Calculated properties

Ti2Au2AlTl in P-4m2 | PET-OMat-S+D3(BJ) (machine-learned potential) | elastic Debye temperature: 267.0 K
D011 NiAl3, Cd atom occupying an Al lattice site (3-fold site), on 1 of 24 sublattice sites | r²SCAN+SOC (remark: doubtful: it includes the strain energy of another functional's geometry) | substitution energy: 1.09 eV
Mg2Sc6CO in Fm-3m, Cd substituting for Mg, 1 in 6 | DFT (LDA) (remark: doubtful: it includes the strain energy of another functional's geometry) | substitution energy: -1.10 eV
Sc3Pd2Ni in P-3m1, (10-10) facet, 7.9 Å thick | DFT (r2SCAN) | work function: 3.31 eV
Al2S3 in R-3c | B3LYP | volume: 17.6 Å³ per atom
Si7C3 in Cm, Al substituting for Si (site 4 of 7), 1 in 21 | DFT (r2SCAN) | substitution energy: -0.40 eV
BeH2 in I-42d, neutral F interstitial defect, cell size N_atoms = 48 | DFT (r2SCAN) | largest shift of a host atom: 2.587 Å
AuBi in Fm-3m | v2-sregTM | density of states within about 0.2 eV of the Fermi level: 0.491 states/eV per atom | mean Fermi velocity: 12.70 10⁵ m/s